First-principles data

compound	symmetry	method	remark	result
GdVO4	I41/amd	r²SCAN+U	-	spontaneous magnetization 0.00 T; lowest energy among non-FM spin configurations, referenced to FM -1 meV per magnetic atom
rhombohedral Cu1 Gd1 O3	R-3c	r²SCAN+U	-	spontaneous magnetization 0.00 T; lowest energy among non-FM spin configurations, referenced to FM -114 meV per magnetic atom
angelellite (Fe4O3(AsO4)2)	-	r²SCAN+U	-	spontaneous magnetization 0.00 T; lowest energy among non-FM spin configurations, referenced to FM -143 meV per magnetic atom
VO2(B)	C2/m	r²SCAN	-	spontaneous magnetization 0.34 T; absolute spin polarisation at the Fermi level 100 %; lowest energy among non-FM spin configurations, referenced to FM 10 meV per magnetic atom
MnPdAs	P-62m	r²SCAN	the magnetic order is undecided	spontaneous magnetization 0.98 T; absolute spin polarisation at the Fermi level 75 %; lowest energy among non-FM spin configurations, referenced to FM 4 meV per magnetic atom
tetragonal Al1 Fe1	P4/mmm	r²SCAN	-	spontaneous magnetization 0.00 T; absolute spin polarisation at the Fermi level 0.00 %
orthorhombic Ca5 O12 V3	Pnma	r²SCAN	the magnetic order is undecided	spontaneous magnetization 0.04 T; absolute spin polarisation at the Fermi level 100 %; lowest energy among non-FM spin configurations, referenced to FM 0.0 meV per magnetic atom
triclinic Cu1 Gd3 O6	P-1	r²SCAN+U	-	spontaneous magnetization 0.00 T; lowest energy among non-FM spin configurations, referenced to FM -3 meV per magnetic atom